First-principles data

r²SCAN predicts that FeNb5 in P4/mmm, #123 (biaxial ε∥ = +0.8%, (001) plane) has an average DOS within approximately ±0.2 eV of the Fermi level of 1.044 states/eV per atom, a spin polarization near the Fermi level of 8.68 %, a max. atomic spin moment ms of 2.173 μ_B, a strain energy Es of 1.564 meV/atom and a mean in-plane stress (negative in compression) of 1.873 GPa. HSE predicts that In2CuAsSe2 in I-4m2, #119 has a theoretical bandgap energy of 0.52 eV.